compound & case & theory & result \\
\hline
sphalerite ZnSe & zinc-site vacancy, charge -2, atom: Se with 3 Zn at 2.38 Å, 2.3 Å from the defect & r²SCAN & ground-state Bader charge of Se -0.73 e; shift in the QTAIM atomic charge of Se from its value in the defect-free crystal 0.07 e \\
2H-MoS₂ & complex of a substitutional chlorine impurity at the sulfur site and a substitutional selenium impurity at the sulfur site, 2H polytype, at the measured lattice, charge +1, atom: Se with 3 Mo at 2.52 Å and 6 S at 3.18 Å, part of the defect & r²SCAN & ground-state Bader charge of Se -0.40 e \\